DFT results

At the r2SCAN meta-GGA level, the Hf(Ge)–P(Ge) pair in alpha-quartz GeO₂ (charge +1, C1 symmetry, local vibrational mode: the 2nd highest of 9, mainly a stretch of O-P) (remark: its lab check passed, but had no case like this) shows an isotope shift of the harmonic wavenumber (¹⁸O in place of ¹⁶O at an O 1.53 Å from the defect's P) of -30.7 cm-1.
At the r2SCAN meta-GGA level, the Nb(Zr)–Si(Zr) pair in monoclinic ZrO₂ (space group P2₁/c) (charge 0, C1 symmetry, local vibrational mode: the highest of 2, mainly a stretch of O-Si) (remark: its lab check passed, but had no case like this) shows an isotope shift of the harmonic wavenumber (³⁰Si in place of ²⁸Si at the defect's Si) of -5.9 cm-1 and an isotope shift of the harmonic wavenumber (¹⁸O in place of ¹⁶O at an O 1.64 Å from the defect's Si) of -37.7 cm-1.
According to r2SCAN meta-GGA, the S(P)–Hᵢ pair in InP (charge 0, C3v symmetry, local vibrational mode: the 4th highest of 4 found about its light atoms, in a phonon gap) (remark: its lab check passed, but had no case like this; the structure may be metastable in r2SCAN) has an isotope shift of the harmonic wavenumber (³⁴S in place of ³²S at the defect's S) of -3.7 cm-1.
According to r2SCAN meta-GGA, the C(O) defect in HfO₂ (space group Pca2₁) (charge +1, at a 4-fold site of O, C1 symmetry, local vibrational mode: the only one, mainly a stretch of O-C) (remark: its lab check passed, but had no case like this) has an isotope shift of the harmonic wavenumber (¹³C in place of ¹²C at the defect's C) of -22.3 cm-1 and an isotope shift of the harmonic wavenumber (¹⁸O in place of ¹⁶O at an O 1.46 Å from the defect's C) of -17.4 cm-1.
According to r2SCAN meta-GGA, the Cᵢ defect in 3C-SiC (3C polytype, charge 0, D2d symmetry, local vibrational mode: the 2nd highest of 2, 2-fold degenerate) (remark: the ground state's spin is unsure) has an isotope shift of the harmonic wavenumber (¹³C in place of ¹²C at the defect's C) of -15.4 cm-1.
According to r2SCAN meta-GGA, the As(N)–B(Ga) pair in GaN (charge +1, Cs symmetry, local vibrational mode: the 6th highest of 7, in a phonon gap) (remark: its lab check passed, but had no case like this) has an isotope shift of the harmonic wavenumber (¹⁰B in place of ¹¹B at the defect's B) of 4.1 cm-1.
At the r2SCAN meta-GGA level, the N(O)–Zn(Ga) pair in β-Ga₂O₃ (charge +2, at a 4-fold site of Ga and a 3-fold site of O, C1 symmetry, local vibrational mode: the only one, mainly a stretch of O-N) (remark: its lab check passed, but had no case like this) shows an isotope shift of the harmonic wavenumber (¹⁵N in place of ¹⁴N at the defect's N) of -24.3 cm-1 and an isotope shift of the harmonic wavenumber (¹⁸O in place of ¹⁶O at an O 1.27 Å from the defect's N) of -32.6 cm-1.
At the r2SCAN meta-GGA level, the B(Al)–Y(Al) pair in AlN (charge 0, Cs symmetry, local vibrational mode: the highest of 3, mainly a stretch of N-B) shows an isotope shift of the harmonic wavenumber (¹⁰B in place of ¹¹B at the defect's B) of 32.3 cm-1 and an isotope shift of the harmonic wavenumber (¹⁵N in place of ¹⁴N at an N 1.47 Å from the defect's B) of -10.2 cm-1.
According to r2SCAN meta-GGA, the Si(Al)–V(Al) pair in rhombohedral AlLaO₃ (charge -2, C1 symmetry, local vibrational mode: the only one) (remark: its lab check passed, but had no case like this; may lie within the host's longitudinal optical band) has an isotope shift of the harmonic wavenumber (³⁰Si in place of ²⁸Si at the defect's Si) of -3.2 cm-1.
At the r2SCAN meta-GGA level, the Si(La)–Si(La) pair in hexagonal La₂O₃ (space group P3̄m1) (charge 0, C1 but nearly Cs symmetry, local vibrational mode: the highest of 6, mainly a stretch of O-Si) (remark: its lab check passed, but had no case like this) shows an isotope shift of the harmonic wavenumber (³⁰Si in place of ²⁸Si at both of the defect's Si) of -13.4 cm-1 and an isotope shift of the harmonic wavenumber (¹⁸O in place of ¹⁶O at an O 1.64 Å from the defect's Si) of -13.2 cm-1.
At the r2SCAN meta-GGA level, the N(O)–Y(Zr) pair in ordered Hf₀.₅Zr₀.₅O₂ (space group Pc) (polar orthorhombic phase, Hf and Zr in alternate (001) planes, charge +3, at a 3-fold site of O, C1 symmetry, local vibrational mode: the highest of 2, mainly a stretch of O-N) (remark: its lab check passed, but had no case like this) shows an isotope shift of the harmonic wavenumber (¹⁵N in place of ¹⁴N at the defect's N) of -21.5 cm-1 and an isotope shift of the harmonic wavenumber (¹⁸O in place of ¹⁶O at an O 1.34 Å from the defect's N) of -21.4 cm-1.
At the r2SCAN meta-GGA level, interstitial H in zinc-blende GaSb (space group F-43m) (charge +1, C3v symmetry, local vibrational mode: the highest of 2, mainly a stretch of Sb-H) (remark: rough, as the stretch pulls hard on its neighbours) shows an isotope shift of the harmonic wavenumber (D in place of the defect's H) of -518.7 cm-1 and a harmonic H/D wavenumber ratio (D in place of the defect's H) of 1.411.
According to r2SCAN meta-GGA, the In(Ge)–Si(Ge) pair in Ge (at the measured lattice, charge -1, C3v symmetry, local vibrational mode: the highest of 2, 2-fold degenerate) has an isotope shift of the harmonic wavenumber (³⁰Si in place of ²⁸Si at the defect's Si) of -10.3 cm-1.
At the r2SCAN meta-GGA level, the Al(Y)–Oᵢ pair in cubic Y₂O₃ (charge 0, C1 symmetry, local vibrational mode: the highest of 2, mainly a stretch of O-O) (remark: its lab check passed, but had no case like this) shows an isotope shift of the harmonic wavenumber (¹⁸O in place of ¹⁶O at the defect's O) of -21.7 cm-1 and an isotope shift of the harmonic wavenumber (¹⁸O in place of ¹⁶O at an O 1.49 Å from the defect's O) of -26.4 cm-1.
At the r2SCAN meta-GGA level, O on P's site next to Si on Ga's site in zinc-blende GaP (space group F-43m) (charge 0, Cs symmetry, local vibrational mode: the 2nd highest of 6, an asymmetric P-Si-P stretch) shows an isotope shift of the harmonic wavenumber (³⁰Si in place of ²⁸Si at the defect's Si) of -9.7 cm-1.
At the r2SCAN meta-GGA level, O on As's site next to a vacancy of Al in zinc-blende AlAs (space group F-43m) (charge -2, C3v symmetry, local vibrational mode: the 4th highest of 4, 2-fold degenerate, in a phonon gap) (remark: its lab check passed, but had no case like this) shows an isotope shift of the harmonic wavenumber (¹⁸O in place of ¹⁶O at the defect's O) of -2.0 cm-1.